Calculated properties

compound  symmetry  case  functional  remark  result
sodium zirconium selenide NaZr3Se6  P-31m  -  DFT (r2SCAN)  -  net magnetic moment μ 0.0 Bohr magnetons per atom
Cd2HgBaGeS6(20-3) slab  Cc  -  DFT (r2SCAN)  perhaps lowered by a distortion  surface energy σ 0.4 J m⁻²
AlSi29C29N  Cm  -  DFT (r2SCAN)  -  energy relative to the most stable decomposition products 20 meV atom⁻¹; energy of cohesion 6.40 eV per atom
Ba3SbBO3  P63/mmc  -  HSEsol  -  volume 24 Å³/atom
zirconium manganese iron silicide Zr4Mn3Fe3Si2  P-6m2  -  DFT (r2SCAN)  -  volume 15 Å³/atom
Bi2NiPd4Te4  P3m1  -  DFT (r2SCAN)  -  bulk modulus 69 GPa
calcium zirconium titanium nitride Ca3ZrTi2N6  Pmmn  -  DFT (r2SCAN)  -  bulk modulus 124 GPa
Rh6Ru4La10NaSi10  I4/mmm  non-spin-polarized  DFT (r2SCAN)  -  formation energy per atom -0.9 eV per atom
Mg3In36CrN40  Pm  -  DFT (r2SCAN)  -  mass density 6.51 g/cc; energy relative to the most stable decomposition products 34 meV atom⁻¹; energy of cohesion 3.73 eV per atom
TlZr7Hf2C8Sb  R3m  -  DFT (r2SCAN)  -  volume 15 Å³/atom
ordered Sr0.5Ca0.5UO4  R-3m  -  DFT (r2SCAN)  -  volume 13 Å³/atom
scandium indium oxide Sc3InO6  R-3  -  hybrid DFT (HSE06)  -  volume 12 Å³/atom
MgNiGa5 intermetallic  P4/mmm  -  DFT (r2SCAN)  -  mass density 6.30 g/cc; energy relative to the most stable decomposition products 68 meV atom⁻¹; energy of cohesion 3.09 eV per atom; N(EF) 0.30 per eV per atom
Sc2Ta2W3Re2 intermetallic  P-3m1  -  r2SCAN+rVV10  the magnetic order is undecided  maximum atomic magnetic moment μ_max 0.87 Bohr magnetons; saturation magnetic polarisation Js 0.00 T; Fermi-level spin polarization magnitude 0.00 %; energy by which FM order is favored over the best competing order -3 meV per magnetic atom
ThPaN2  P4/mmm  (110) surface  DFT (r2SCAN)  -  surface energy σ 1.6 J m⁻²
Cu8YCa9O16Cl4  Cmmm  -  r2SCAN+rVV10  -  volume 13 Å³/atom
barium scandium hafnium nitride BaScHf2N4  P4/nmm  -  DFT (r2SCAN)  -  mass density 8.21 g/cc; energy relative to the most stable decomposition products 195 meV atom⁻¹; energy of cohesion 6.39 eV per atom; N(EF) 0.16 per eV per atom
copper vanadium oxide Cu2VO4  I41/amd  (102)-oriented surface  DFT (r2SCAN)  perhaps lowered by a distortion  surface energy σ 0.7 J m⁻²
Sn2GeO6  P42/mnm  -  evGW0 from r2SCAN  -  Eg^dir (evGW₀) 3.75 eV
scandium magnesium silicide Sc4Mg11Si  P-6m2  -  DFT (r2SCAN)  the magnetic order is undecided  maximum atomic magnetic moment μ_max 0.52 Bohr magnetons; saturation magnetic polarisation Js 0.09 T; Fermi-level spin polarization magnitude 2 %; energy by which FM order is favored over the best competing order 0.0 meV per magnetic atom
KYHfTiO6  P21/c  -  r2SCAN+rVV10  -  Wulff-averaged surface energy 0.65 J m⁻²; Wulff area fraction of the main facet family 68 %; flatness of the equilibrium crystal shape 3.59; elongation ratio of the Wulff shape 1.16; Wulff shape sphericity Ψ 0.66; 5 nm particle formation energy -3.396 eV per atom
V3OsBe8  P3m1  -  DFT (r2SCAN)  -  volume 9 Å³/atom
TlV3O8  Cmcm  -  DFT (r2SCAN)  -  mass density 5.06 g/cc; energy relative to the most stable decomposition products 16 meV atom⁻¹; energy of cohesion 5.56 eV per atom
barium aluminum arsenide BaAl2As2  P63/mmc  -  DFT (LDA)  -  mass density 4.50 g/cc; energy relative to the most stable decomposition products 69 meV atom⁻¹; N(EF) 0.07 per eV per atom
Ta3Al2Si2S12  P-62m  -  DFT (r2SCAN)  -  bulk modulus 36 GPa
cesium copper hafnium selenide CsCuHfSe3  Cmcm  (010)-oriented surface  DFT (r2SCAN)  -  ionization potential 1.4 eV
CsHf12Sb6P6Te3  P31m  -  r2SCAN+rVV10  -  formation energy per atom -1.0 eV per atom
CaEr3Co7Si7  P4/nmm  -  DFT-PBEsol  -  mass density 7.24 g/cc; N(EF) 0.51 per eV per atom
La4O4Te  I4/mmm  -  r2SCAN+D4  -  volume 24 Å³/atom
aluminum fluoride Al3F11  C2/m  (010)-oriented surface  DFT (r2SCAN)  may be polar  surface energy σ 1.0 J m⁻²
magnesium indium iodide MgInI3  Cmcm  -  hybrid DFT (HSE06)  -  calculated bandgap energy 3.2 eV
SrCuScS3  Cmcm  -  DFT (r2SCAN)  -  mass density 4.03 g/cc; energy relative to the most stable decomposition products -46 meV atom⁻¹; energy of cohesion 4.96 eV per atom